We ran PET-OMat-S (machine-learned potential) on monoclinic CuAg3Hf2P4 (Cm) and found that its formation energy is -0.4 eV/atom. When a P substitutional on S (P_S) (site 2 of 3) in trigonal TaSnS3Se (P3m1) (1/12 substitution) is calculated with r2SCAN+D3(BJ) (remark: doubtful), the substitution energy is 2.0 eV.